DFT results

barium monoaluminate (BaAl2O4) [P6_322, No. 182] by r²SCAN -> frequency of the lowest Γ-point optical mode (negative values denote imaginary frequencies) 61.12 cm-1
AlBr2 [C2/m] by r2SCAN+D3(BJ) (remark: doubtful: it relaxed to a cell whose proportions differ from the given one's by over 8%) -> frequency of the lowest Γ-point optical mode (negative values denote imaginary frequencies) 34.08 cm-1
pyrite-type GeN2 by GGA-PBEsol -> frequency of the lowest Γ-point optical mode (negative values denote imaginary frequencies) 217.4 cm-1, relative permittivity εr (electronic contribution, averaged over directions) 7.429, directionally averaged long-wavelength refractive index 2.726, optical anisotropy Δn (ne − no) 0.000
NiAs-type BaO [P63/mmc], +1.2% uniaxial strain along [1-100] by WC -> frequency of the lowest Γ-point optical mode (negative values denote imaginary frequencies) 83.50 cm-1
Sc2HfIr2 [P-3m1], +2.25% uniaxial strain along [11-20] by r²SCAN -> frequency of the lowest Γ-point optical mode (negative values denote imaginary frequencies) 116.3 cm-1
LaAg2Al2 [I4/mmm] by LDA -> frequency of the lowest Γ-point optical mode (negative values denote imaginary frequencies) 54.38 cm-1
molybdenum tin sulfide (Mo2SnS6) [P-3m1, No. 164], cell parameters taken from Hf2SnS6 by r2SCAN+rVV10 -> frequency of the lowest Γ-point optical mode (negative values denote imaginary frequencies) 16.28 cm-1
Hf-Fe-Ir-Zn compound HfFeIrZn [F-43m, No. 216], cell parameters taken from TiFeIrZn by MACE-MPA-0 (machine-learned potential) -> frequency of the lowest Γ-point optical mode (negative values denote imaginary frequencies) 181.0 cm-1
boron nitride (BN) [Fmm2, No. 42] by vdW-DF3-opt2 -> frequency of the lowest Γ-point optical mode (negative values denote imaginary frequencies) 740.4 cm-1
NbAs [I41md], +5.4% shear strain between [100] and [001] by r²SCAN -> frequency of the lowest Γ-point optical mode (negative values denote imaginary frequencies) 147.4 cm-1
beryllium mercury magnesium telluride (BeHg2MgTe4) [I-4, No. 82] by MACE-MPA-0 (machine-learned potential) -> frequency of the lowest Γ-point optical mode (negative values denote imaginary frequencies) 30.67 cm-1
GaSCl [P2_1/m, No. 11] by HSE06+D3 -> frequency of the lowest Γ-point optical mode (negative values denote imaginary frequencies) 59.77 cm-1
CdP2 [Pna21], +1.2% biaxial strain in the (001) plane by GGA-PBEsol -> frequency of the lowest Γ-point optical mode (negative values denote imaginary frequencies) 56.10 cm-1
scandium aluminum nitride (Sc2AlN3) [C2/m, No. 12], cell parameters taken from Sc2GaN3 by GGA-PBEsol -> frequency of the lowest Γ-point optical mode (negative values denote imaginary frequencies) 105.6 cm-1
Y-Pt-In-Al compound YPtInAl4 [P4/mmm, No. 123] by GGA-PBEsol -> frequency of the lowest Γ-point optical mode (negative values denote imaginary frequencies) 88.61 cm-1, phonon-limited basal-plane resistivity at 300 K 14.27 micro-ohm cm, phonon-limited electrical resistivity ρc at 300 K 35.83 micro-ohm cm, λ 0.395, conduction-electron mean free path at 300 K 8.835 nm
Ta-Pt-Pd compound Ta2PtPd [Cmmm, No. 65] by HSEsol -> frequency of the lowest Γ-point optical mode (negative values denote imaginary frequencies) 59.34 cm-1
Sn3TeS3Se2 [Cm, No. 8] by rVV10 -> frequency of the lowest Γ-point optical mode (negative values denote imaginary frequencies) 44.44 cm-1
Au-Ag-Cu compound AuAgCu [Imm2, No. 44] by GGA-PBEsol -> frequency of the lowest Γ-point optical mode (negative values denote imaginary frequencies) 99.35 cm-1
Zr-Au-Cu-Al compound ZrAuCuAl [F-43m, No. 216], cell parameters taken from ZrNiCuAl by GGA-PBEsol -> frequency of the lowest Γ-point optical mode (negative values denote imaginary frequencies) 140.9 cm-1
Mg4Sb2O [I4/mmm, No. 139] by r²SCAN -> frequency of the lowest Γ-point optical mode (negative values denote imaginary frequencies) 90.93 cm-1
Mg3Zn3GeO8 [C2/m, No. 12] by r²SCAN -> frequency of the lowest Γ-point optical mode (negative values denote imaginary frequencies) 92.64 cm-1, relative permittivity εr (electronic contribution, averaged over directions) 3.575, directionally averaged long-wavelength refractive index 1.891
CoAlCu [I4mm] by HSE -> frequency of the lowest Γ-point optical mode (negative values denote imaginary frequencies) 200.2 cm-1
InAl3As4 [Pmm2] by GGA-PBEsol -> frequency of the lowest Γ-point optical mode (negative values denote imaginary frequencies) 58.42 cm-1
ordered In0.25Ga0.25Al0.5Sb0.5As0.5 [Cm, No. 8], +3.6% axial strain in the [010] direction by r²SCAN -> frequency of the lowest Γ-point optical mode (negative values denote imaginary frequencies) 44.48 cm-1
titanium tantalum silicide (Ti2TaSi3) [Pmmm, No. 47] by MACE-MPA-0 (machine-learned potential) -> frequency of the lowest Γ-point optical mode (negative values denote imaginary frequencies) -107.1 cm-1
GaAl2P2As [P3m1, No. 156], +1% axial strain in the [11-20] direction by GGA-PBEsol -> frequency of the lowest Γ-point optical mode (negative values denote imaginary frequencies) 66.54 cm-1, mean κ_lat (T = 300 K) 37.01 W/m·K, κL perpendicular to c at 300 K 41.52 W/m·K, lattice thermal conductivity parallel to c (300 K) 28.00 W/m·K, mean phonon thermal conductivity κph at 300 K, excluding phonon-isotope scattering 37.50 W/m·K
MnP-type PdSi [Pnma], -2% biaxial strain in the (001) plane by PET-OMAD-S (machine-learned potential) -> frequency of the lowest Γ-point optical mode (negative values denote imaginary frequencies) 99.55 cm-1
In3Al3NP5 [P3m1, No. 156], pressurized to 1.5 GPa by r²SCAN -> frequency of the lowest Γ-point optical mode (negative values denote imaginary frequencies) 39.10 cm-1
vanadyl arsenate (VAsO5) [P4/nmm, No. 129] by rVV10 (remark: doubtful: two programs disagree under rVV10) -> frequency of the lowest Γ-point optical mode (negative values denote imaginary frequencies) -96.73 cm-1
HP-Bi2O3 [P31c], -1.6% biaxial strain in the (10-10) plane by r²SCAN -> frequency of the lowest Γ-point optical mode (negative values denote imaginary frequencies) 29.98 cm-1, relative permittivity εr (electronic contribution, averaged over directions) 6.572, directionally averaged long-wavelength refractive index 2.564 [experiment: unstrained Bi2O3 (P21/c): refractive index 2.45 (at 589 nm)]
La-Sc-Cu compound LaScCu2 [P4/mmm, No. 123], cell parameters taken from LaScZn2 by r²SCAN -> frequency of the lowest Γ-point optical mode (negative values denote imaginary frequencies) 59.27 cm-1
B20 nickel monosilicide by GGA-PBEsol -> frequency of the lowest Γ-point optical mode (negative values denote imaginary frequencies) 118.0 cm-1